Calculated properties

We ran r2SCAN+rVV10 on NiAuBi3 in P21/m and found that its elastic constant C46 is 3.5 GPa. We ran DFT-r2SCAN on Gd₃Ba₃NaSi₆O₂₀ in Ama2, #40 and found that its ⟨V_Bader⟩(Na) is 9.5 Å^3, its ⟨V_Bader⟩(Ba) is 24.8 Å^3, its ⟨V_Bader⟩(Gd) is 14.5 Å^3, its ⟨V_Bader⟩(Si) is 2.8 Å^3 and its ⟨V_Bader⟩(O) is 16.8 Å^3.